* hexagonal W2N3: r2SCAN+rVV10 density 12.23 g/cm³, energy above competing phases 381 meV/atom, cohesive energy 6.46 eV/atom, states at Fermi level 0.37 per eV per atom
* V8Co (No. 139): r2SCAN density 6.70 g/cm³, energy above competing phases 4 meV/atom, cohesive energy 4.74 eV/atom, states at Fermi level 1.11 per eV per atom
* Nb48NiSi15 (P1): r2SCAN density 7.55 g/cm³, energy above competing phases 21 meV/atom, cohesive energy 6.44 eV/atom, states at Fermi level 0.65 per eV per atom
* HfNbNi6 (P-6m2): r2SCAN density 10.53 g/cm³, energy above competing phases 17 meV/atom, cohesive energy 5.46 eV/atom, states at Fermi level 0.52 per eV per atom
* Ni7GaAs2 (I4/mmm): r2SCAN density 8.50 g/cm³, energy above competing phases 23 meV/atom, cohesive energy 4.37 eV/atom, states at Fermi level 0.35 per eV per atom
* BiInSe3 (R-3m), no spin: rev-vdW-DF2 density 6.81 g/cm³
* Y6Sb5Se (No. 12): r2SCAN density 5.84 g/cm³, energy above competing phases -6 meV/atom, cohesive energy 4.85 eV/atom, states at Fermi level 0.19 per eV per atom
* Ag2ZnSnTeS3 (No. 8): r2SCAN+rVV10 density 5.30 g/cm³, energy above competing phases 80 meV/atom, cohesive energy 3.29 eV/atom
* InSiTe3 (No. 162): r2SCAN density 5.32 g/cm³, energy above competing phases -18 meV/atom, cohesive energy 3.09 eV/atom
* antifluorite Mg2Ge (No. 225): r2SCAN+rVV10 density 3.14 g/cm³, energy above competing phases -94 meV/atom, cohesive energy 2.91 eV/atom [lab value: density = 3.09 g/cm³ (298 K)]
* Co3Ni2 (No. 166): r2SCAN density 9.17 g/cm³, energy above competing phases 31 meV/atom, cohesive energy 4.69 eV/atom, states at Fermi level 0.89 per eV per atom
* HgAu2SnTe3S (Cm): r2SCAN+rVV10 density 7.84 g/cm³, energy above competing phases 129 meV/atom, cohesive energy 2.85 eV/atom
* LiHfAl6 (No. 225): r2SCAN density 4.39 g/cm³, energy above competing phases 19 meV/atom, cohesive energy 3.94 eV/atom, states at Fermi level 0.26 per eV per atom
* Cs2TiAs2O8 (No. 62): r2SCAN density 3.79 g/cm³, energy above competing phases 25 meV/atom, cohesive energy 4.71 eV/atom
* Sr2ScGaO5 (No. 46): r2SCAN+rVV10 density 4.86 g/cm³, energy above competing phases -27 meV/atom, cohesive energy 5.93 eV/atom
* TiFe (Pm-3m): r2SCAN density 6.79 g/cm³, cohesive energy 4.90 eV/atom, states at Fermi level 0.187 per eV per atom [lab value: density = 6.5 g/cm³ (298 K, as-cast)]
* BaMnB2O5 (No. 14): r2SCAN density 4.19 g/cm³, energy above competing phases -6 meV/atom, cohesive energy 6.23 eV/atom
* Zr18B (No. 166): r2SCAN density 6.33 g/cm³, cohesive energy 5.74 eV/atom, states at Fermi level 0.661 per eV per atom
* Ta3MoCo2 (No. 42): r2SCAN density 13.98 g/cm³, energy above competing phases 72 meV/atom, states at Fermi level 0.79 per eV per atom
* Pu5Ru2Pt (I4/mcm): r2SCAN density 15.18 g/cm³, energy above competing phases 42 meV/atom, cohesive energy 4.72 eV/atom, states at Fermi level 1.16 per eV per atom
* Ag2InGaO4 (P-3m1): r2SCAN density 7.23 g/cm³, energy above competing phases 49 meV/atom, cohesive energy 4.08 eV/atom
* Ti5NbO12 (C2/m): r2SCAN density 4.53 g/cm³, energy above competing phases 12 meV/atom, cohesive energy 6.78 eV/atom, states at Fermi level 0.37 per eV per atom
* Sb4(CO4)(PO4)3 (No. 8): vdW-DF-cx density 4.61 g/cm³, energy above competing phases 113 meV/atom, states at Fermi level 0.30 per eV per atom
* KLaSi(CN2)4 (No. 18): r2SCAN+rVV10 density 2.49 g/cm³, energy above competing phases 42 meV/atom, cohesive energy 5.91 eV/atom
* Ti3VN4 (No. 221): r2SCAN density 5.54 g/cm³, energy above competing phases 1 meV/atom, cohesive energy 6.53 eV/atom, states at Fermi level 0.29 per eV per atom
* Ba24FeMo7O48 (No. 1): r2SCAN density 6.18 g/cm³, energy above competing phases 4 meV/atom, cohesive energy 5.61 eV/atom
* Nb2BeSi (No. 38): r2SCAN density 6.50 g/cm³, energy above competing phases 22 meV/atom, cohesive energy 5.95 eV/atom, states at Fermi level 0.24 per eV per atom
* ZnCoAl4O8 (F-43m): r2SCAN+U density 4.51 g/cm³, energy above competing phases 1 meV/atom
* Sr2RuTaO6 (No. 12): r2SCAN density 7.30 g/cm³, energy above competing phases 15 meV/atom, cohesive energy 6.24 eV/atom, states at Fermi level 0.27 per eV per atom
* RbMnGaF6 (Pnma): r2SCAN density 4.09 g/cm³, energy above competing phases -18 meV/atom, cohesive energy 4.34 eV/atom
* hexagonal Ce3Al: r2SCAN density 7.03 g/cm³, energy above competing phases 17 meV/atom, cohesive energy 4.09 eV/atom, states at Fermi level 1.79 per eV per atom [lab value: density = 6.342 g/cm³ (hexagonal, X-ray density)]
* CoTaTe2 (No. 14): r2SCAN+rVV10 density 9.01 g/cm³, energy above competing phases 83 meV/atom, cohesive energy 4.89 eV/atom, states at Fermi level 0.22 per eV per atom